First-principles data

Zn3Hg2Se2S2Te in Pm was studied in Stillinger-Weber (force field), where its volume equals 24.8 Å3/atom.